Simulation summary

crystal  symmetry  system  theory  remark  result
ordered Cd0.8Zn0.2Te  I-4, no. 82  (100)-oriented surface, d_slab = 5.1 Å  HSE  -  electron affinity 3.49 eV
LiRhGa2  Fm-3m  neutral Rh vacancy, 64-atom cell, from the pure elements  PET-MAD-S 1.6 (machine-learned potential)  -  formation energy E_f 1.82 eV
V2AlF9  P-3m1, no. 164  -  r2SCAN+rVV10  -  maximum spin magnetic moment on a single atom 1.647 Bohr magnetons
Sr2PtI  P21/m  (100) surface, 12.3 Å film  HSE  doubtful: it includes the strain energy of another functional's geometry  surface energy 0.28 J/m2
Pt5Cu3  R-3m, no. 166  -  LDA (VWN)  -  density of states within about 0.4 eV of the Fermi energy 0.758 states/eV per atom
Pd3AuSn2Sb6  R-3, no. 148  (0001)-oriented surface, d_slab = 3.8 Å  GGA-PBEsol  -  density of states within about 0.2 eV of the Fermi energy 0.450 states/eV per atom
Ba2MgSO6  Fm-3m, no. 225  (110)-oriented surface, d_slab = 5.5 Å  optB88-vdW  -  calculated smallest direct gap 1.477 eV
Mg2YIn3  Cmmm, no. 65  -  HSE  -  density of states within about 0.2 eV of the Fermi energy 0.360 states/eV per atom
Ag2SnS2Se  Cmc21  (100) surface, 6.1 Å film  r²SCAN  -  ionization potential 5.96 eV
SrPd3Si  P4/nmm  neutral Pd vacancy (9-fold site), 40-atom cell  GGA-PBEsol  -  density of states within about 0.4 eV of the Fermi energy 0.405 states/eV per atom
tetragonal MnN  -  substitutional indium on the manganese site (In_{Mn}), 1-in-16 replacement  HISS  -  density of states within about 0.4 eV of the Fermi energy 0.171 states/eV per atom; electron spin polarization in an energy window around EF 18.12 %; total spin magnetic moment of the cell 4.634 Bohr magnetons; maximum spin magnetic moment on a single atom 3.875 Bohr magnetons
Rh3Pt  P4/mmm  (110) surface, 7.6 Å film  r2SCAN+rVV10  -  electron work function 5.37 eV
Mg2SeI2  P-3m1, no. 164  2D slab, 2L  r²SCAN  -  electron affinity 3.26 eV
Co5Ga6  Immm, no. 71  -  r²SCAN  -  cell volume per atom 12.3 Å³ per atom
BaHf4S8  R-3m, no. 166  substitutional oxygen on the sulfur site (O_{S}) (site 2 of 2), 1-in-16 replacement  vdW-DF-cx  doubtful: it includes the strain energy of another functional's geometry  ΔE_sub -2.21 eV
Zr3Ga3Al  C2/m, no. 12  -  HSE  -  density of states within about 0.4 eV of the Fermi energy 0.384 states/eV per atom